Calculated properties

Sr₃In₅ in Cmcm, holes
functional: r2SCAN + SOC
remark: The undoped crystal's own electrons and holes change the coefficient by 10 μV/K or more up to 10²¹ per cm³ at 300 K, up to 10²¹ at 600 K and up to 10²¹ at 900 K, and the second set's often at heavier doping and lower temperature too. Those values hang on the overlap, and on giving electrons and holes the same relaxation time. r2SCAN can close a real gap. HSE06 gives these bands no gap
max. power factor/τ (T = 300 K): 0.39 ×10¹⁰ W/(m K² s)
max. power factor/τ (T = 600 K): 2.1 ×10¹⁰ W/(m K² s)
max. power factor/τ (T = 900 K): 5.1 ×10¹⁰ W/(m K² s)

MgCrO₄ in Cmcm, electrons
functional: r2SCAN + SOC
max. power factor/τ (T = 300 K): 12 ×10¹⁰ W/(m K² s)
max. power factor/τ (T = 600 K): 26 ×10¹⁰ W/(m K² s)
max. power factor/τ (T = 900 K): 31 ×10¹⁰ W/(m K² s)

rock salt BaS in Fm3̄m, electrons
functional: HSE06 + SOC
max. power factor/τ (T = 300 K): 10 ×10¹⁰ W/(m K² s)
max. power factor/τ (T = 600 K): 29 ×10¹⁰ W/(m K² s)
max. power factor/τ (T = 900 K): 53 ×10¹⁰ W/(m K² s)

stannite Cu₂HgGeS₄, electrons
functional: r2SCAN + SOC
remark: The undoped crystal's own electrons and holes change the coefficient by 10 μV/K or more up to 10¹⁸ per cm³ at 600 K and up to 10¹⁹ at 900 K, and the second set's often at heavier doping and lower temperature too. Those values hang on the gap, and on giving electrons and holes the same relaxation time. r2SCAN usually makes a gap too narrow. HSE06 gives these bands a gap of 1.09 eV
(PF/τ)_max (300 K, abs(S) ≥ 100 μV/K): 1.1 ×10¹⁰ W/(m K² s)
(PF/τ)_max (600 K, abs(S) ≥ 100 μV/K): 3.2 ×10¹⁰ W/(m K² s)

ScSiTe3 in P-31m, holes
functional: HSE06 + SOC
max. power factor/τ (T = 300 K): 6.6 ×10¹⁰ W/(m K² s)
max. power factor/τ (T = 600 K): 17 ×10¹⁰ W/(m K² s)
max. power factor/τ (T = 900 K): 28 ×10¹⁰ W/(m K² s)

NdZnSbO in P4/nmm, holes
functional: HSE06
max. power factor/τ (T = 300 K): 38 ×10¹⁰ W/(m K² s)
max. power factor/τ (T = 600 K): 79 ×10¹⁰ W/(m K² s)
max. power factor/τ (T = 900 K): 110 ×10¹⁰ W/(m K² s)

BaYF₅ in C2/c, holes
functional: r2SCAN + SOC
remark: The holes are so heavy that they may hop rather than move in bands, which the calculation assumes
max. power factor/τ (T = 300 K): 7.5 ×10¹⁰ W/(m K² s)
max. power factor/τ (T = 600 K): 9.9 ×10¹⁰ W/(m K² s)
max. power factor/τ (T = 900 K): 9.8 ×10¹⁰ W/(m K² s)

Th₂N₂S in P3̄m1, holes
functional: HSE06 + SOC
max. power factor/τ (T = 300 K): 17 ×10¹⁰ W/(m K² s)
max. power factor/τ (T = 600 K): 34 ×10¹⁰ W/(m K² s)
max. power factor/τ (T = 900 K): 49 ×10¹⁰ W/(m K² s)